Computed values

- orthorhombic Ta3Ag (Cmmm, orthorhombic): r2SCAN perceptual lightness L* 82, CIELAB a* 2, CIE b* 9, CIELAB chroma 9
- Sc12In3Sn (P4/mmm): r2SCAN volume magnetization μ0M 0.27 T, degree of spin polarisation at the Fermi energy 70 %